We ran LC-ωPBE-D3(BJ)/SMD//B3LYP-D4 on acid attack by aqueous H3O⁺ on the silicon nitride model cluster Si(OH)3-NH2 with hydrolysis of its Si–N bond (3 additional explicit water molecules, 1 M etchant, associative mechanism) (remark: this method missed its lab check) and found that its Gibbs energy of the reactant complex relative to the separated reactants (25 °C) is -5.8 kJ/mol, its Gibbs energy of the first transition state relative to the separated reactants (Si-O forms, 25 °C) is 4.7 kJ/mol, its Gibbs energy of the first intermediate relative to the separated reactants (adduct, 25 °C) is -9.6 kJ/mol, its Gibbs energy of the second intermediate relative to the separated reactants (adduct, 25 °C) is 3.5 kJ/mol, its Gibbs energy of the third transition state relative to the separated reactants (Si-N breaks, 25 °C) is 21.4 kJ/mol and its Gibbs energy of the product complex relative to the separated reactants (25 °C) is -66.6 kJ/mol. When Si–Ge bond cleavage in SiH2(OH)-Ge(SiH3)3 (a cluster model of SiGe) by HF2⁻ in aqueous solution (3 additional explicit water molecules, 1 M etchant, associative mechanism) is calculated with r2SCAN-D4/SMD//B3LYP-D4 (remark: this method missed its lab check), the Gibbs energy of the reactant complex relative to the separated reactants (25 °C) is 12.1 kJ/mol, the Gibbs energy of the first intermediate relative to the separated reactants (adduct, 25 °C) is 28.1 kJ/mol, the Gibbs energy of the second intermediate relative to the separated reactants (with the bond broken and a new group on the center, 25 °C) is -5.3 kJ/mol, the Gibbs energy of the third transition state relative to the separated reactants (H transfer, 25 °C) is 2.1 kJ/mol and the Gibbs energy of the product complex relative to the separated reactants (25 °C) is -71.6 kJ/mol. When Ge–Si bond cleavage in GeF3-SiH3 (a cluster model of SiGe) by OH⁻ in aqueous solution (3 additional explicit water molecules, 1 M etchant, associative mechanism) is calculated with ωB97M-V/SMD//B3LYP-D4 (remark: this method missed its lab check), the Gibbs energy of the reactant complex relative to the separated reactants (25 °C) is 33.5 kJ/mol, the Gibbs energy of the intermediate relative to the separated reactants (adduct, 25 °C) is -70.7 kJ/mol, the Gibbs energy of the second transition state relative to the separated reactants (Ge-O forms, Ge-Si breaks and H transfer, 25 °C) is 83.5 kJ/mol and the Gibbs energy of the product complex relative to the separated reactants (25 °C) is -98.4 kJ/mol. We ran DLPNO-CCSD(T)/CBS//B3LYP-D4 plus ωB97M-V/SMD solvation on Si–O bond cleavage in Si(OH)2F-OSiH3 (a cluster model of SiO2) by NH2O⁻ in aqueous solution (3 additional explicit water molecules, 1 M etchant, associative mechanism) (remark: this method missed its lab check) and found that its Gibbs energy of the reactant complex relative to the separated reactants (25 °C) is -39.8 kJ/mol, its Gibbs energy of the first transition state relative to the separated reactants (Si-O forms, 25 °C) is 0.5 kJ/mol, its Gibbs energy of the intermediate relative to the separated reactants (adduct, 25 °C) is -31.1 kJ/mol, its Gibbs energy of the second transition state relative to the separated reactants (Si-O breaks, 25 °C) is 27.5 kJ/mol and its Gibbs energy of the product complex relative to the separated reactants (25 °C) is -11.5 kJ/mol. We ran ωB97M-V/SMD//B3LYP-D4 on In-O bond breaking by NH3(aq) in In2O3 modeled as an In(OH)2(H2O)-OIn(OH)2(H2O) cluster (3 additional explicit H₂O, etchant at 1 mol L⁻¹, path starting with binding of the new group at the metal center) (remark: this method missed its lab check; includes the metal's uptake of water; the metal may hold too few waters; forms with a further bridge, which can be much lower, were left out) and found that its Gibbs energy of the reactant complex relative to the separated reactants (25 °C) is -36.2 kJ/mol, its Gibbs energy of the first transition state relative to the separated reactants (In-N forms, 25 °C) is -14.5 kJ/mol, its Gibbs energy of the intermediate relative to the separated reactants (with the bond whole and a new group other than water on the metal, 25 °C) is -66.8 kJ/mol, its Gibbs energy of the second transition state relative to the separated reactants (In-O breaks, 25 °C) is -23.3 kJ/mol and its Gibbs energy of the product complex relative to the separated reactants (25 °C) is -31.1 kJ/mol. When the oxidation of the In–P bond in the InP cluster model In(OH)2(H2O)-PH2 by Cl2 in aqueous solution (stepwise oxidation mechanism, 3 additional explicit waters, etchant concentration 1 mol/L) is calculated with ωB97M-V/SMD//B3LYP-D4 (remark: this method missed its lab check; includes the metal's uptake of water; the metal may hold too few waters), the Gibbs energy of the reactant complex relative to the separated reactants (25 °C) is 7.8 kJ/mol, the Gibbs energy of the intermediate relative to the separated reactants (with the bond whole and no new group other than water on the metal after the oxidant has split, 25 °C) is -235.5 kJ/mol, the Gibbs energy of the second transition state relative to the separated reactants (In-P breaks, 25 °C) is -231.8 kJ/mol and the Gibbs energy of the product complex relative to the separated reactants (25 °C) is -356.0 kJ/mol. We ran ωB97M-V/C-PCM//B3LYP-D4 on Ge–Si bond cleavage in GeH(SiH3)2-SiH3 (a cluster model of SiGe) by HF2⁻ in aqueous solution (explicit solvation by 3 extra waters, 1 molar etchant, direct channel, not via an adduct) (remark: this method missed its lab check) and found that its Gibbs energy of the reactant complex relative to the separated reactants (25 °C) is 40.3 kJ/mol, its Gibbs energy of the transition state relative to the separated reactants (Si-F forms, Ge-F forms, Ge-Si breaks and H transfer, 25 °C) is 174.0 kJ/mol and its Gibbs energy of the product complex relative to the separated reactants (25 °C) is 32.8 kJ/mol. When the aqueous cleavage of the Ge-Si bond of Ge(OSiH3)2(SiH3)-SiH3 (a cluster model of SiGe under its native oxide) by water (3 additional explicit water molecules, pure water, direct pathway without an adduct) is calculated with ωB97M-V/SMD//B3LYP-D4 (remark: this method missed its lab check), the Gibbs energy of the reactant complex relative to the separated reactants (25 °C) is 21.4 kJ/mol, the Gibbs energy of the first transition state relative to the separated reactants (Ge-O forms, Ge-Si breaks and H transfer, 25 °C) is 157.9 kJ/mol, the Gibbs energy of the intermediate relative to the separated reactants (with the bond broken and a new group on the center, 25 °C) is 154.2 kJ/mol and the Gibbs energy of the product complex relative to the separated reactants (25 °C) is -8.4 kJ/mol. We ran ωB97M-V/SMD//B3LYP-D4 on hydrolytic cleavage of the boron–oxygen bond of the B2O3 model compound B(OH)2-OB(OH)2 facilitated by aqueous H3PO4 (3 additional explicit water molecules, 1 M etchant, associative mechanism) (remark: this method missed its lab check) and found that its Gibbs energy of the reactant complex relative to the separated reactants (25 °C) is 17.3 kJ/mol, its Gibbs energy of the first transition state relative to the separated reactants (B-O forms, 25 °C) is 43.3 kJ/mol, its Gibbs energy of the intermediate relative to the separated reactants (adduct, 25 °C) is 33.8 kJ/mol, its Gibbs energy of the second transition state relative to the separated reactants (B-O breaks and 2 H transfers, 25 °C) is 44.1 kJ/mol and its Gibbs energy of the product complex relative to the separated reactants (25 °C) is 11.0 kJ/mol. When the BF2-OSi(OH)3 + HF + H3O⁺ reaction in water (B-O cleavage, borosilicate glass cluster model) (3 additional explicit water molecules, 1 M preassociated etchant, associative pathway) is calculated with ωB97M-V/C-PCM//B3LYP-D4 (remark: this method missed its lab check), the Gibbs energy of the reactant complex relative to the separated reactants (25 °C) is 31.5 kJ/mol, the Gibbs energy of the first transition state relative to the separated reactants (B-F forms and H transfer, 25 °C) is 28.6 kJ/mol, the Gibbs energy of the first intermediate relative to the separated reactants (adduct, 25 °C) is -6.1 kJ/mol, the Gibbs energy of the second transition state relative to the separated reactants (H transfer, 25 °C) is -1.9 kJ/mol, the Gibbs energy of the second intermediate relative to the separated reactants (adduct, 25 °C) is -6.9 kJ/mol and the Gibbs energy of the product complex relative to the separated reactants (25 °C) is -11.2 kJ/mol. We ran ωB97M-V/SMD//B3LYP-D4 on the oxidation of the Ge–Ge bond in the Ge model cluster Ge(GeH3)(OH)2-GeH3 by aqueous Cl2 (one-step oxidation, [etchant] = 1 M, 3 extra explicit H2O) (remark: this method missed its lab check) and found that its Gibbs energy of the reactant complex relative to the separated reactants (25 °C) is 17.5 kJ/mol, its Gibbs energy of the transition state relative to the separated reactants (2 Ge-Cl bonds form, Ge-Ge breaks and Cl-Cl breaks, 25 °C) is 86.0 kJ/mol and its Gibbs energy of the product complex relative to the separated reactants (25 °C) is -292.5 kJ/mol. When Si–O bond cleavage in Si(OSiH3)3-OH (a cluster model of SiO2) by HF2⁻ in aqueous solution (3 additional explicit water molecules, 1 M etchant, associative mechanism) is calculated with ωB97M-V/SMD//B3LYP-D4 (remark: this method missed its lab check), the Gibbs energy of the reactant complex relative to the separated reactants (25 °C) is 22.9 kJ/mol, the Gibbs energy of the first transition state relative to the separated reactants (Si-F forms and 2 H transfers, 25 °C) is 46.6 kJ/mol, the Gibbs energy of the first intermediate relative to the separated reactants (adduct, 25 °C) is 30.3 kJ/mol, the Gibbs energy of the second transition state relative to the separated reactants (2 H transfers, 25 °C) is 46.0 kJ/mol, the Gibbs energy of the second intermediate relative to the separated reactants (adduct, 25 °C) is 33.4 kJ/mol and the Gibbs energy of the third transition state relative to the separated reactants (Si-O breaks, 25 °C) is 45.3 kJ/mol. When Si–N bond cleavage by aqueous HF2⁻ in the silicon nitride cluster model Si(NHSiH3)(NH2)2-NHSiH3 (3 additional explicit water molecules, 1 M etchant, associative mechanism) is calculated with ωB97M-V/SMD//B3LYP-D4 (remark: this method missed its lab check), the Gibbs energy of the reactant complex relative to the separated reactants (25 °C) is 23.1 kJ/mol, the Gibbs energy of the first transition state relative to the separated reactants (Si-F forms, 25 °C) is 30.2 kJ/mol, the Gibbs energy of the first intermediate relative to the separated reactants (adduct, 25 °C) is -25.5 kJ/mol, the Gibbs energy of the second transition state relative to the separated reactants (2 H transfers, 25 °C) is 40.2 kJ/mol, the Gibbs energy of the second intermediate relative to the separated reactants (adduct, 25 °C) is 36.3 kJ/mol and the Gibbs energy of the third intermediate relative to the separated reactants (adduct, 25 °C) is 43.1 kJ/mol. When the wet-etch step in which aqueous NH2OH, reacting through its O, breaks the Mo-O bond of MoO2(OH)-OMoO2OH (cluster model for MoO3) (3 additional explicit H₂O, etchant at 1 mol L⁻¹, path starting with binding of the new group at the metal center) is calculated with ωB97M-V/C-PCM//B3LYP-D4 (remark: this method missed its lab check; includes the metal's uptake of water; the metal may hold too few waters; forms with a further bridge, which can be much lower, were left out), the Gibbs energy of the reactant complex relative to the separated reactants (25 °C) is -32.3 kJ/mol, the Gibbs energy of the first transition state relative to the separated reactants (Mo-O forms and H transfer, 25 °C) is -7.5 kJ/mol, the Gibbs energy of the intermediate relative to the separated reactants (with the bond whole and a new group other than water on the metal, 25 °C) is -22.1 kJ/mol and the Gibbs energy of the product complex relative to the separated reactants (25 °C) is 21.7 kJ/mol. When the aqueous cleavage of the Si-O bond of SiF3-OAs(OH)2 (a cluster model of arsenic-doped oxide) by water (neat H₂O, associative path, 3 added explicit H₂O) is calculated with PBE0-D3(BJ)/SMD//B3LYP-D4 (remark: this method missed its lab check), the Gibbs energy of the reactant complex relative to the separated reactants (25 °C) is 13.9 kJ/mol, the Gibbs energy of the first transition state relative to the separated reactants (Si-O forms, 25 °C) is 25.9 kJ/mol, the Gibbs energy of the first intermediate relative to the separated reactants (adduct, 25 °C) is 12.7 kJ/mol, the Gibbs energy of the second intermediate relative to the separated reactants (adduct, 25 °C) is 3.5 kJ/mol, the Gibbs energy of the third intermediate relative to the separated reactants (adduct, 25 °C) is 22.3 kJ/mol and the Gibbs energy of the fourth transition state relative to the separated reactants (Si-O breaks, 25 °C) is 23.0 kJ/mol. When the aqueous cleavage of the Hf-O bond of Hf(OH)3-OTi(OH)3 (a cluster model of doped or mixed HfO2) by H3PO4 (3 additional explicit H₂O, etchant at 1 mol L⁻¹, path starting with binding of the new group at the metal center) is calculated with ωB97M-V/C-PCM//B3LYP-D4 (remark: this method missed its lab check; includes the metal's uptake of water; the metal may hold too few waters; forms with a further bridge, which can be much lower, were left out), the Gibbs energy of the reactant complex relative to the separated reactants (25 °C) is -95.6 kJ/mol, the Gibbs energy of the first transition state relative to the separated reactants (Hf-O forms, 25 °C) is -32.2 kJ/mol, the Gibbs energy of the first intermediate relative to the separated reactants (with the bond whole and a new group other than water on the metal, 25 °C) is -143.5 kJ/mol, the Gibbs energy of the second transition state relative to the separated reactants (2 H transfers, 25 °C) is -61.8 kJ/mol, the Gibbs energy of the second intermediate relative to the separated reactants (with the bond whole and a new group other than water on the metal, 25 °C) is -100.3 kJ/mol and the Gibbs energy of the third transition state relative to the separated reactants (Hf-O breaks, 25 °C) is -26.4 kJ/mol.